formula & symmetry & theory & remark & ω$_{max}$(Γ) [cm-1] \\
\hline
GaCoMn & #107 & r2SCAN & without LO-TO splitting & 270 \\
AlZnAu$_2$Mg & #156 & PET-OMat-S (machine-learned potential) & without LO-TO splitting & 286 \\
InAg$_2$BS$_4$ & #82 & SevenNet-l3i5 (machine-learned potential) & without LO-TO splitting & 556 \\
MgSnSb2 & I-42d & PBEsol & without LO-TO splitting & 251 \\
NiCo$_2$Fe$_2$ & #107 & EAM (force field) & without LO-TO splitting & 289 \\
RbSrCl2Br & P4/mbm, tetragonal & PET-OMAD-S (machine-learned potential) & without LO-TO splitting & 233 \\
Sc$_2$La$_2$Ge$_2$N & #139 & PBEsol & without LO-TO splitting & 453 \\
Co$_5$FeZr$_6$ & #65 & EAM (force field) & without LO-TO splitting & 255 \\
RhHfAs & #189 & PET-MAD-S 1.6 (machine-learned potential) & without LO-TO splitting & 253 \\
PdCo$_6$ & #166 & PET-OMat-S (machine-learned potential) & without LO-TO splitting & 262 \\
Al$_2$Nb$_3$ & #127 & PET-MAD-S 1.6 (machine-learned potential) & without LO-TO splitting & 486 \\
IrZrAs & #187 & PET-MAD-S 1.6 (machine-learned potential) & without LO-TO splitting & 229 \\